DFT results

We ran r2SCAN meta-GGA on B2 VFe and found that its theoretical density is 7.01 g/cm³, its signed distance to the hull of all other phases (positive above) is 55 meV atom⁻¹, its cohesive energy of the solid is 4.72 eV/atom and its DOS(E_F) is 0.81 per eV per atom.
We ran r2SCAN meta-GGA on TaCo2B4 (space group Immm) and found that its theoretical density is 9.72 g/cm³, its signed distance to the hull of all other phases (positive above) is 13 meV atom⁻¹, its cohesive energy of the solid is 6.47 eV/atom and its DOS(E_F) is 0.24 per eV per atom.
We ran r2SCAN meta-GGA on arsenopyrite-type rhodium diantimonide and found that its theoretical density is 8.64 g/cm³, its signed distance to the hull of all other phases (positive above) is -35 meV atom⁻¹ and its cohesive energy of the solid is 3.99 eV/atom. In experiments on RhSb2 (P21/c), the density is 8.89 g/cm³ (X-ray density).
We ran r2SCAN meta-GGA on Sr23RhHf4O32 (space group Amm2) and found that its theoretical density is 5.39 g/cm³, its signed distance to the hull of all other phases (positive above) is 70 meV atom⁻¹ and its cohesive energy of the solid is 5.78 eV/atom.
We ran r2SCAN meta-GGA on BaAg2GeTe4 (space group I222) and found that its theoretical density is 5.86 g/cm³, its signed distance to the hull of all other phases (positive above) is 9 meV atom⁻¹, its cohesive energy of the solid is 3.21 eV/atom and its DOS(E_F) is 0.04 per eV per atom.
We ran r2SCAN+rVV10 on α-strontium phosphate and found that its theoretical density is 4.59 g/cm³, its signed distance to the hull of all other phases (positive above) is -63 meV atom⁻¹ and its cohesive energy of the solid is 5.96 eV/atom. As measured, it has a density of 4.53 g/cm³ (trigonal).
We ran r2SCAN+D4 on hexagonal GST124 (space group R-3m) and found that its theoretical density is 6.29 g/cm³. In the lab, GeSb2Te4 (R-3m) shows a density of 6.467 g/cm³ (stable, layered, calculated from lattice parameters).
We ran r2SCAN meta-GGA on KUVO6 (space group P2_1/c) and found that its theoretical density is 4.92 g/cm³, its signed distance to the hull of all other phases (positive above) is -42 meV atom⁻¹ and its cohesive energy of the solid is 6.03 eV/atom.
We ran r2SCAN meta-GGA on ilmenite silver bismuthate and found that its theoretical density is 8.23 g/cm³, its cohesive energy of the solid is 3.40 eV/atom and its DOS(E_F) is 0.153 per eV per atom. Experiment gives it a density of 8.18 g/cm³ (ilmenite-type, 296 K, from unit cell, neutron powder diffraction).
We ran r2SCAN meta-GGA on BaAg2SiS4 (space group I222) and found that its theoretical density is 4.56 g/cm³, its signed distance to the hull of all other phases (positive above) is -27 meV atom⁻¹ and its cohesive energy of the solid is 4.09 eV/atom.
We ran r2SCAN meta-GGA on La2Mn2Ge2N (space group C2/m) and found that its theoretical density is 6.61 g/cm³, its signed distance to the hull of all other phases (positive above) is -5 meV atom⁻¹, its cohesive energy of the solid is 4.75 eV/atom and its DOS(E_F) is 0.23 per eV per atom.
We ran r2SCAN+rVV10 on Y2Si2O7 (yttrium disilicate) (space group P2_1/m) and found that its theoretical density is 4.11 g/cm³, its signed distance to the hull of all other phases (positive above) is 8 meV atom⁻¹ and its cohesive energy of the solid is 7.03 eV/atom. Measurements on Y2Si2O7 (phase not stated) find a density of 4.06 g/cm³.
When Y2GeP (space group Cmcm) is calculated with HSE06 hybrid DFT, the theoretical density is 5.12 g/cm³ and the signed distance to the hull of all other phases (positive above) is 10 meV atom⁻¹.
When NaHf2N3 (space group P-3m1) is calculated with r2SCAN meta-GGA, the theoretical density is 9.28 g/cm³, the signed distance to the hull of all other phases (positive above) is -146 meV atom⁻¹ and the cohesive energy of the solid is 6.36 eV/atom.
When Zr3PtC (space group Pnma) is calculated with r2SCAN meta-GGA, the theoretical density is 8.90 g/cm³, the cohesive energy of the solid is 7.01 eV/atom and the DOS(E_F) is 0.289 per eV per atom.
We ran DFT (PBEsol) on Nb15IrC8 (space group Cm) and found that its theoretical density is 8.55 g/cm³, its signed distance to the hull of all other phases (positive above) is 98 meV atom⁻¹ and its DOS(E_F) is 0.41 per eV per atom.
We ran r2SCAN meta-GGA on Fe3B4 (space group Immm) (no spin) and found that its theoretical density is 6.66 g/cm³, its cohesive energy of the solid is 5.54 eV/atom and its DOS(E_F) is 0.612 per eV per atom.
When 3R-Nb2CS2 is calculated with r2SCAN+rVV10, the theoretical density is 5.44 g/cm³, the signed distance to the hull of all other phases (positive above) is 36 meV atom⁻¹, the cohesive energy of the solid is 6.53 eV/atom and the DOS(E_F) is 0.31 per eV per atom.
When La15Ni20P20O10N (space group I4/m) (no spin) is calculated with r2SCAN meta-GGA, the theoretical density is 6.32 g/cm³, the cohesive energy of the solid is 5.52 eV/atom and the DOS(E_F) is 0.367 per eV per atom.
We ran r2SCAN meta-GGA on Ta2NiSi2 (space group C2/m) and found that its theoretical density is 11.34 g/cm³, its signed distance to the hull of all other phases (positive above) is 33 meV atom⁻¹, its cohesive energy of the solid is 6.61 eV/atom and its DOS(E_F) is 0.13 per eV per atom.
We ran r2SCAN+rVV10 on ScIn3S6 (space group R3) and found that its theoretical density is 4.43 g/cm³, its signed distance to the hull of all other phases (positive above) is 28 meV atom⁻¹ and its cohesive energy of the solid is 4.15 eV/atom.
When Zn8Ta15MoN32 (space group P1) is calculated with r2SCAN meta-GGA, the theoretical density is 9.40 g/cm³, the signed distance to the hull of all other phases (positive above) is 40 meV atom⁻¹ and the cohesive energy of the solid is 6.13 eV/atom.
When EuMn7O12 (space group Im-3) is calculated with r2SCAN meta-GGA, the theoretical density is 5.95 g/cm³, the signed distance to the hull of all other phases (positive above) is -2 meV atom⁻¹, the cohesive energy of the solid is 5.19 eV/atom and the DOS(E_F) is 0.68 per eV per atom.
We ran r2SCAN meta-GGA on CaHf4N6 (space group C2/m) and found that its theoretical density is 9.23 g/cm³, its signed distance to the hull of all other phases (positive above) is 33 meV atom⁻¹ and its cohesive energy of the solid is 6.95 eV/atom.